Simulation summary

compound  system  method  remark  result
clean copper (111) surface  reaction Ru(tmm)(CO)3 → Ru(tmm)(CO)2* + CO* (Ru(tmm)(CO)3 = tricarbonyl(trimethylenemethane)ruthenium) at a full inhibitor layer of ethanethiol (bound by EtSH → C2H5S* + ½ H2; 6.1 per nm²), less one molecule per cell,, 1.48 nm² cell  optB88-vdW//r²SCAN+rVV10  not checked against measurements; a surface atom is drawn up, over an unknown barrier; from a constrained structure, not a true saddle  transition-state energy referenced to the reactants at infinite separation 0.67 eV; barrier height measured from the adsorbed state 1.37 eV; E_TS(inhibited) − E_TS(uninhibited), each at its best site 0.71 eV
clean ruthenium (0001) surface  reaction [C6H6N]* + Ru(C6H6)(chd) → [C6H6N]Ru(C6H6)* + chd (Ru(C6H6)(chd) = (benzene)(1,3-cyclohexadiene)ruthenium) at a full inhibitor layer of aniline (bound by aniline → C6H6N* + ½ H2; 1.9 per nm²), 1.57 nm² cell  optB88-vdW//r²SCAN+rVV10  not checked against measurements; from a constrained structure, not a true saddle; the true top may be higher  transition-state energy referenced to the reactants at infinite separation 0.47 eV; barrier height measured from the adsorbed state 1.57 eV
C96H54 model of a-C:H at 36 at% H  reaction C=C + HF → C(F)-CH of one molecule with one C=C bond, lowest found in a search over such bonds  rev-vdW-DF2 on r²SCAN+rVV10 geometries  barely checked against measurements; the glass is a bond-switching model; probably about 0.2 eV too low, to judge by coupled cluster on molecules  barrier height ΔE‡ relative to the infinitely separated molecule and glass 0.55 eV
Cu2O(100) with 5.6 bridging OH/nm² (model of native copper oxide)  reaction O-H* + HfCl4 → O-HfCl3* + HCl at a full inhibitor layer of ethanol (bound by EtOH + OH* → C2H5O* + H2O; 5.6 per nm²), less one molecule per cell,, 1.43 nm² cell  HSE06-D3(BJ)//r²SCAN+rVV10  not checked against measurements  transition-state energy referenced to the reactants at infinite separation -0.21 eV; barrier height measured from the adsorbed state 0.89 eV; E_TS(inhibited) − E_TS(uninhibited), each at its best site 0.72 eV; ΔE_rxn (separated reactants → adsorbed products) -0.60 eV; reaction energy from the separated reactants to the separated products -0.37 eV
amorphous Al2O3 with 7.2 OH per nm²  reaction [C6H6N]* + AlMe2(OiPr) → Me* + [C6H6N]AlMe(OiPr) (AlMe2(OiPr) = isopropoxodimethylaluminium) at a full inhibitor layer of aniline (bound by aniline + OH* → C6H6N* + H2O; 4.5 per nm²), 1.11 nm² cell  r²SCAN+rVV10  not checked against measurements; a higher saddle may lie on the way; an unconfirmed saddle; one patch of a glass that a learned potential made; the slab has a lower form  transition-state energy referenced to the reactants at infinite separation 2.22 eV; barrier height measured from the adsorbed state 2.75 eV
a-HfO2 with a surface OH coverage of 6.7 per nm²  reaction O-H* + Ru(tmm)(CO)3 → O-Ru(CO)3(tmm·H)* (Ru(tmm)(CO)3 = tricarbonyl(trimethylenemethane)ruthenium) at a full inhibitor layer of bis(dimethylamino)dimethylsilane (bound by SiMe2(NMe2)2 + H* → SiC4H12N* + C2H7N; 1.7 per nm²), 1.19 nm² cell  r²SCAN+rVV10  not checked against measurements; one patch of a glass that a learned potential made  transition-state energy referenced to the reactants at infinite separation 1.48 eV; barrier height measured from the adsorbed state 2.02 eV; E_TS(inhibited) − E_TS(uninhibited), each at its best site 1.18 eV; ΔE_rxn (separated reactants → adsorbed products) 0.98 eV
a-Si3N4 surface bearing 4.3 NH2 groups and 4.3 NH groups per nm²  reaction RuCpEt(CO)2 → RuC9H10O2* (in which the surface's Si-N bond parts; RuCpEt(CO)2 = dicarbonyl(cyclopentadienyl)(ethyl)ruthenium) at a full inhibitor layer of acetylacetone (enol) (bound by Hacac + NH2* → C5H7O2* + NH3; 3.4 per nm²), less one molecule per cell,, 1.16 nm² cell  optB88-vdW//r²SCAN+rVV10  not checked against measurements; its edge-sharing tetrahedra may be unusually reactive; one patch of a glass that a learned potential made; the slab has a lower form  transition-state energy referenced to the reactants at infinite separation 1.10 eV; barrier height measured from the adsorbed state 2.25 eV; E_TS(inhibited) − E_TS(uninhibited), each at its best site 0.87 eV; ΔE_rxn (separated reactants → adsorbed products) 0.54 eV
clean platinum (111) surface  reaction Hf(NMe2)4 → Hf(NMe2)3* + NMe2* (Hf(NMe2)4 = tetrakis(dimethylamido)hafnium) at a full inhibitor layer of butanethiol (bound by BuSH → C4H9S* + ½ H2; 5.4 per nm²), 1.67 nm² cell  rev-vdW-DF2//r²SCAN+rVV10  not checked against measurements; a surface atom is drawn up, over an unknown barrier; from a constrained structure, not a true saddle  transition-state energy referenced to the reactants at infinite separation 3.22 eV; barrier height measured from the adsorbed state 3.74 eV; E_TS(inhibited) − E_TS(uninhibited), each at its best site 5.78 eV
a-SiO2 with a surface OH coverage of 4.1 per nm²  reaction O-H* + Hf(MeCp)2Me2 → O-Hf(MeCp)2Me* + CH4 (Hf(MeCp)2Me2 = dimethylbis(methylcyclopentadienyl)hafnium) at a full inhibitor layer of (dimethylamino)trimethylsilane (bound by SiMe3(NMe2) + H* → SiC3H9* + C2H7N; 2.8 per nm²), less one molecule per cell,, 1.45 nm² cell  rev-vdW-DF2//r²SCAN+rVV10  not checked against measurements; one patch of a glass that a learned potential made; the slab has a lower form  transition-state energy referenced to the reactants at infinite separation 0.40 eV; barrier height measured from the adsorbed state 1.19 eV; E_TS(inhibited) − E_TS(uninhibited), each at its best site 0.85 eV; ΔE_rxn (separated reactants → adsorbed products) -1.25 eV; reaction energy from the separated reactants to the separated products -1.77 eV
H-free amorphous silicon oxycarbide with 9 at.% C (Si42C10O64 model)  reaction Si-C + HF → Si-F + H-C of one molecule with one Si-C bond, lowest found in a search over such bonds  r²SCAN on r²SCAN+rVV10 geometries  barely checked against measurements; the glass is a bond-switching model; probably about 0.2 eV too low, to judge by coupled cluster on molecules  barrier height ΔE‡ relative to the infinitely separated molecule and glass 0.88 eV
hydroxylated monoclinic ZrO2(-111), with 4.5 bridging OH per nm²  reaction aniline → NHPh* + H* (by N-H scission), 1.33 nm² cell  optB88-vdW//r²SCAN+rVV10  r2SCAN+rVV10 missed its lab check on barriers  transition-state energy referenced to the reactants at infinite separation -0.71 eV
glassy TiSi2O6  reaction Ti-O + H2O → Ti-OH + H-O of one molecule with one Ti-O bond, at one 1.75 Å bond picked for a low transition state, with the attacked Ti bonded to 4 O, and the leaving O to 2 Ti at an angle of 99° to the bond  PBE0-D3(BJ) on r²SCAN+rVV10 geometries  barely checked against measurements; a learned potential made the glass; other bonds change too; probably about 0.2 eV too low, to judge by coupled cluster on molecules; the search is unsure in glasses with a metal; the attacked bond doesn't fully break; counted from a lower form of the glass  barrier height ΔE‡ relative to the infinitely separated molecule and glass -0.20 eV
otherwise H-covered Si(001)-2×1 with rebonded SB steps  reaction Si3H8(g) → Si2H5* + SiH3* (dissociative adsorption) at the two atoms of the upper terrace's last dimer (bare Si and bare Si), 4.73 nm² cell  HSE06-D3(BJ)//r²SCAN+rVV10 with a CCSD(T) cluster correction  r2SCAN+rVV10 missed its lab check on barriers  apparent barrier referenced to separated reactants 0.25 eV; reverse activation energy 2.93 eV
glassy Hf2Si2O5N2  reaction Hf-O + HF → Hf-F + H-O of one molecule with one Hf-O bond, at one 1.89 Å bond picked as typical, with the attacked Hf bonded to 3 O and 2 N, and the leaving O to 1 Si and 1 Hf at an angle of 157° to the bond  r²SCAN on r²SCAN+rVV10 geometries  barely checked against measurements; a learned potential made the glass; probably about 0.2 eV too low, to judge by coupled cluster on molecules; the search is unsure in glasses with a metal; the attacked bond doesn't fully break  barrier height ΔE‡ relative to the infinitely separated molecule and glass 0.50 eV; activation energy relative to the molecule's lowest-energy state next to the bond 0.93 eV
organosilicate glass (SiCOH) with CH2 as a quarter of its bridges (modelled as Si32C16O48H32)  reaction Si-O + H2 → Si-H + H-O of one molecule with one Si-O bond, at one 1.63 Å bond picked as typical, with the attacked Si bonded to 4 O, and the leaving O to 2 Si at an angle of 144° to the bond  rev-vdW-DF2 on r²SCAN+rVV10 geometries  barely checked against measurements; the glass is a bond-switching model; probably about 0.2 eV too low, to judge by coupled cluster on molecules  barrier height ΔE‡ relative to the infinitely separated molecule and glass 2.77 eV; activation energy relative to the molecule's lowest-energy state next to the bond 2.88 eV
clean tungsten (110) surface  reaction Ru(tmm)(CO)3 → C7H5O3Ru* + H* (by C-H scission; Ru(tmm)(CO)3 = tricarbonyl(trimethylenemethane)ruthenium) at a full inhibitor layer of acetic acid (bound by AcOH → C2H3O2* + ½ H2; 7.4 per nm²), less one molecule per cell,, 1.48 nm² cell  rev-vdW-DF2//r²SCAN+rVV10  not checked against measurements; a lower path may exist  transition-state energy referenced to the reactants at infinite separation 2.99 eV; barrier height measured from the adsorbed state 3.25 eV; E_TS(inhibited) − E_TS(uninhibited), each at its best site 7.99 eV
bare TiN(100)  reaction MoCl5 → MoCl5* (between the inhibitors) at a full inhibitor layer of aniline (bound by aniline → C6H6N* + ½ H2; 4.5 per nm²), 1.78 nm² cell  optB88-vdW//r²SCAN+rVV10  not checked against measurements; the top may be a constrained point on the way into the layer  transition-state energy referenced to the reactants at infinite separation 0.20 eV
glassy La2Si2O7  reaction Si-O + H2O → Si-OH + H-O of one molecule with one Si-O bond, at one 1.64 Å bond picked as typical, with the attacked Si bonded to 4 O, and the leaving O to 1 Si and 2 La at angles of 95° and 118° to the bond  r²SCAN+rVV10  barely checked against measurements; a learned potential made the glass; other bonds change too; probably about 0.2 eV too low, to judge by coupled cluster on molecules; the search is unsure in glasses with a metal; the highest of 3 saddles; a higher saddle may lie on the way  barrier height ΔE‡ relative to the infinitely separated molecule and glass 1.13 eV
hydrogenated amorphous silicon carbonitride (SiCN:H) with 39% H (modelled as Si36N22C28H54)  reaction Si-C + H2S → Si-SH + H-C of one molecule with one Si-C bond, at one 1.84 Å bond picked as typical, with the attacked Si bonded to 2 N and 2 C, and the leaving C to 2 H and 2 Si at angles of 106°, 113° and 114° to the bond  PBE0-D3(BJ) on r²SCAN+rVV10 geometries  barely checked against measurements; the glass is a bond-switching model; probably about 0.2 eV too low, to judge by coupled cluster on molecules  barrier height ΔE‡ relative to the infinitely separated molecule and glass 1.91 eV; activation energy relative to the molecule's lowest-energy state next to the bond 1.34 eV
amorphous Al2SiO5  reaction Al-O + H2O → Al-OH + H-O of one molecule with one Al-O bond, at one 1.92 Å bond picked for a low transition state, with the attacked Al bonded to 5 O, and the leaving O to 3 Al at angles of 124° and 127° to the bond  rev-vdW-DF2 on r²SCAN+rVV10 geometries  barely checked against measurements; a learned potential made the glass; probably about 0.2 eV too low, to judge by coupled cluster on molecules; the search is unsure in glasses with a metal; a higher saddle may lie on the way  barrier height ΔE‡ relative to the infinitely separated molecule and glass -0.96 eV; activation energy relative to the molecule's lowest-energy state next to the bond 0.64 eV
OSG (SiCOH) with one methyl group per three Si atoms (modeled as Si30C10O55H30)  reaction Si-CH3 + HF → Si-F + CH4 of one molecule with one Si-CH3 bond, lowest found in a search over such bonds  r²SCAN+rVV10  barely checked against measurements; the glass is a bond-switching model; probably about 0.2 eV too low, to judge by coupled cluster on molecules  barrier height ΔE‡ relative to the infinitely separated molecule and glass 1.22 eV
clean molybdenum (110) surface  reaction MoCl5 → MoCl4* + Cl* at a full inhibitor layer of aniline (bound by aniline → C6H6N* + ½ H2; 2.6 per nm²), 1.54 nm² cell  rev-vdW-DF2//r²SCAN+rVV10  not checked against measurements; from a constrained structure, not a true saddle; the inhibitors move aside, over an unknown barrier; the top may be a constrained point on the way into the layer  transition-state energy referenced to the reactants at infinite separation 0.28 eV
a-SiN:H with 20 at.% H (Si44N62H26 model)  reaction Si-H + H2 → Si-H + H2 of one molecule with one Si-H bond, at one 1.48 Å bond picked as typical, with the attacked Si bonded to 1 H and 3 N, and the leaving H to 1 Si  r²SCAN+rVV10  barely checked against measurements; the glass is a bond-switching model; other bonds change too; probably about 0.2 eV too low, to judge by coupled cluster on molecules  barrier height ΔE‡ relative to the infinitely separated molecule and glass 2.52 eV; activation energy relative to the molecule's lowest-energy state next to the bond 2.57 eV
amorphous Si28B24N54C8H10 cell representing SiBCN with 8 at.% H  reaction Si-N + HF → Si-F + H-N of one molecule with one Si-N bond, at one 1.78 Å bond picked as typical, with the attacked Si bonded to 4 N, and the leaving N to 3 Si at angles of 111° and 122° to the bond  r²SCAN on r²SCAN+rVV10 geometries  barely checked against measurements; the glass is a bond-switching model; this glass's gap and easiest reactions may be those of defects; probably about 0.2 eV too low, to judge by coupled cluster on molecules  barrier height ΔE‡ relative to the infinitely separated molecule and glass 1.02 eV; activation energy relative to the molecule's lowest-energy state next to the bond 1.36 eV
low-k organosilicate glass (SiCOH) with a 2:3 CH3:Si ratio (Si27C18O45H54 supercell)  reaction Si-CH3 + HCl → Si-Cl + CH4 of one molecule with one Si-CH3 bond, at one 1.84 Å bond picked as typical, with the attacked Si bonded to 3 O and 1 C, and the leaving C to 3 H and 1 Si at angles of 107°, 112° and 113° to the bond  PBE0-D3(BJ) on r²SCAN+rVV10 geometries  barely checked against measurements; the glass is a bond-switching model; probably about 0.2 eV too low, to judge by coupled cluster on molecules  barrier height ΔE‡ relative to the infinitely separated molecule and glass 1.69 eV; activation energy relative to the molecule's lowest-energy state next to the bond 1.67 eV
amorphous SiOCN with 11% H (modelled as Si40O40N18C10H14)  reaction Si-O + H2 → Si-H + H-O of one molecule with one Si-O bond, at one 1.67 Å bond picked for a low transition state, with the attacked Si bonded to 3 O and 1 C, and the leaving O to 2 Si at an angle of 158° to the bond  PBE0-D3(BJ) on r²SCAN+rVV10 geometries  barely checked against measurements; the glass is a bond-switching model; other bonds change too; probably about 0.2 eV too low, to judge by coupled cluster on molecules; the highest of 2 saddles  barrier height ΔE‡ relative to the infinitely separated molecule and glass 1.69 eV; activation energy relative to the molecule's lowest-energy state next to the bond 1.85 eV
clean cobalt (0001) surface  reaction Hf(NMe2)4 → Hf(NMe2)3* + NMe2* (Hf(NMe2)4 = tetrakis(dimethylamido)hafnium) at a full inhibitor layer of 3-hexyne (bound by hexyne → C6H9* + ½ H2; 3.4 per nm²), 1.47 nm² cell  optB88-vdW//r²SCAN+rVV10  not checked against measurements; from a constrained structure, not a true saddle  transition-state energy referenced to the reactants at infinite separation 2.64 eV; barrier height measured from the adsorbed state 3.60 eV